With PBE0-D3(BJ)//ωB97X-D3(BJ), we obtain for the gas-phase silylation SiHCl3 + SiHCl3 → Si2Cl6 + H2 (remark: not checked against measurements) a 298 K reaction enthalpy of 5.2 kJ/mol. With r²SCAN+rVV10//PBE0-D3(BJ), we obtain for the gas-phase reaction Sc(MeCp)3 → ScH(MeCp)2 + cyclo[C(CH2)CHCHCHCH] (remark: not checked against measurements) a ΔH_298K of reaction of 235.1 kJ/mol. With RPBE//PBE0-D3(BJ), we obtain for the gas-phase reaction NbH3Cp2 → NbHCp2 + H2 (remark: not checked against measurements) a ΔH_298K of reaction of 66.5 kJ/mol. With CCSD(T)//PBE0-D3(BJ), we obtain for the gas-phase reaction ZnCl(StBu) → ZnCl(SH) + Me2C=CH2 (remark: not checked against measurements) a ΔH_298K for the reaction of 75.2 kJ/mol. With r²SCAN-D4//PBE0-D3(BJ), we obtain for the gas-phase reaction SiHMe(OEt)2 → SiMe(OEt) + EtOH (remark: not checked against measurements) a ΔH_298K for the reaction of 300.5 kJ/mol. Calculations on the gas-phase addition Nb((CH3)3CN)(N(CH3)2)3 + HCl → Nb((CH3)3CNH)(N(CH3)2)3Cl with PBE0-D3(BJ)//ωB97X-D3(BJ) (remark: not checked against measurements) yield a 298 K reaction enthalpy of -123.8 kJ/mol. With ωB97M(2)//PBE0-D3(BJ), we obtain for the gas-phase reaction Si(tBu)F3 → SiHF3 + Me2C=CH2 (remark: not checked against measurements) a ΔH_298K for the reaction of 118.4 kJ/mol. With ωB97M-V//PBE0-D3(BJ), we obtain for the gas-phase reaction SbMe3 + H2O → SbMe2(OH) + CH4 (remark: not checked against measurements) a ΔH_298K for the reaction of -44.0 kJ/mol, a G(products) − G(reactants) at 298 K and 1 bar of -44 kJ/mol, a G(products) − G(reactants) at 500 K and 1 bar of -44 kJ/mol and a G(products) − G(reactants) at 700 K and 1 bar of -44 kJ/mol. With PBE0-D3(BJ), we obtain for the gas-phase reaction Al(CH3CH(CH2)CH3)2(N(CH3)2) → Al(CH3CH(CH2)CH3)(N(CH3)2) + CH3CH(CH2)CH3 (remark: not checked against measurements) a ΔH_298K of reaction of 314.2 kJ/mol and a reaction entropy ΔS at T = 298 K and p = 1 bar of 201 J/(mol K). Calculations on the gas-phase reaction CH3CH(CH3)NCCHNC(CH3)CH3 → CH3C(CH3)NCH + CH3CH(CH3)NC with ωB97M-V//PBE0-D3(BJ) (remark: not checked against measurements) yield a ΔH_298K of reaction of 177.9 kJ/mol. With ωB97M-V//ωB97X-D3(BJ), we obtain for the gas-phase reaction Ru(chd)(CO)2 + C6H5OH → RuH(OC6H5)(chd)(CO)2 (second reactant: a molecular model of a phenolic hydroxyl; surface modeled: an oxidised carbon mask, or a resist; chd: 1,3-cyclohexadiene) (remark: not checked against measurements) a 298 K reaction enthalpy of -23.3 kJ/mol, a Gibbs free energy of reaction at 100 °C and 1 bar of 42.5 kJ/mol, a Gibbs free energy of reaction at 200 °C and 1 bar of 61.3 kJ/mol, a Gibbs free energy of reaction at 300 °C and 1 bar of 79.9 kJ/mol and a Gibbs free energy of reaction at 400 °C and 1 bar of 98.6 kJ/mol. Calculations on the gas-phase reaction MoH2Cp2 + Si(NH2)4 → MoH2(NHSi(NH2)3)Cp + CpH (second reactant: a molecular model of an amino group; surface modeled: silicon nitride) with PBE0-D3(BJ)//ωB97X-D3(BJ) (remark: not checked against measurements; the new group bends back onto the metal, which a surface may not allow) yield a 298 K reaction enthalpy of 149.2 kJ/mol.